Simulation summary

Formula & Symmetry & Functional & E$_{f}$ [eV per atom] \\
\hline
LiZr3Se6 & P-3m1 & PBE+D3(BJ) & -1.38 \\